Simulation summary

cubic InAl3As4 in P-43m, No. 215, uniaxially strained by +1.6% along [001], zero transverse strain by optB88-vdW → computed band gap 1.4 eV